Simulation summary

| Formula | Case | Theory | Remark | EB(Zr 3d5/2) (adsorbate-free surface E_vac = 0, calibrated to one experimental line) [eV] |
|---|---|---|---|---|
| clean monoclinic ZrO2(-111) slab | surface Zr atom (bonded to 5 O, and to O of the adsorbate; 1.1 Å below the adsorbate-free surface's top heavy atom) beside intact adsorbed EtCOOH, coverage 0.75 per nm² | r2SCAN ΔSCF on r2SCAN+rVV10 geometries | its lab check passed, but had no case like this; its calibration, in a metal, may not carry over; at best metastable, as a reacted form is lower; a bond of the surface opens; less sure for a transition metal in a compound | 186.62 |